DFT results

r²SCAN gives a regular Si-Si bond with added OH near the interface of SiO2 on Si(001) (model 2) (1.9 Å into the Si from interface 1) (remark: one site in one model; shallow levels aren't counted; a lower structure may be missing) a stable charge q for EV ≤ EF ≤ EC of Si of 1 e.
TASK predicts that interstitial O near the interfaces of the Hf0.5Zr0.5O2/SiO2 stack on Si(001) (2.8 Å into the amorphous Hf0.5Zr0.5O2 from interface 2, the first interface of SiO2 with Hf0.5Zr0.5O2, bonded to 2 Hf + 1 Zr at charge -2) (remark: one site in one model; shallow levels aren't counted; the defect moves or rebonds away from this site) has a stable charge q for EV ≤ EF ≤ EC of Si of -2 e.
HSE06 gives a Si dangling bond (backed by two Si and one O) with Sb in place of the Si near the interface of HfO2/SiO2 on Si(001) (0.5 Å into the Si from interface 4, the lower (001) face of Si against SiO2) (remark: one site in one model; shallow levels aren't counted) a stable charge q for EV ≤ EF ≤ EC of Si of 0.00 e.
HISS predicts that Ga-for-Si substitution near the Si4O5N2/Si(001) interface (1.6 Å from interface 2 in a-Si4O5N2, coordinated by 1 N and 3 O) (remark: one site in one model; shallow levels aren't counted) has a stable charge q for EV ≤ EF ≤ EC of Si of -1 e.
r²SCAN predicts that Si on Hf's site near the interface of HfO2 on Si(001) (6.2 Å into amorphous HfO2 from interface 2, the lower (001) face of Si against HfO2, site bonded to 6 O) (remark: one site in one model; shallow levels aren't counted; includes a wider rearrangement of the stack) has a stable charge q for EV ≤ EF ≤ EC of Si of 0.00 e.